formula	space group	functional	result	experiment
La2RuAg	Amm2	DFT (r2SCAN)	mean atomic volume 26.3 A^3/atom	-
CaMg2Au6	No. 71	hybrid DFT (HSE06)	theoretical band gap E_g 0.00 eV	-
V(SO4)F3	Pbcn	hybrid DFT (HSE06)	theoretical band gap E_g 1.97 eV	-
KP15	P-1	hybrid DFT (HSE06)	theoretical band gap with SOC 1.99 eV	band gap 1.8 eV (single crystal, photoluminescence)
C8H14CaN4O8S2	No. 2	r2SCAN+rVV10 shifted to the HSE06 gap	refractive index at 589 nm in a direction 39° from the b axis 1.57; refractive index at 589 nm at 39° to the c axis 1.98; refractive index at 589 nm in a direction 54° from the b axis 2.01	-
ordered Cs0.375Rb0.625H	No. 166	r2SCAN+rVV10	mean atomic volume 28.1 A^3/atom	-
zinc telluride	No. 59	r2SCAN+rVV10	mean Bader charge on zinc atoms 0.60 e; mean Bader charge on tellurium atoms -0.60 e	-
LaMgSiH	P4/nmm	DFT (r2SCAN)	interband imaginary permittivity ε″ at 0.5 eV 3.9; interband imaginary permittivity ε″ at 0.75 eV 8.4; interband imaginary permittivity ε″ at 1 eV 17; interband imaginary permittivity ε″ at 1.25 eV 20; interband imaginary permittivity ε″ at 1.5 eV 18; interband imaginary permittivity ε″ at 2 eV 23	-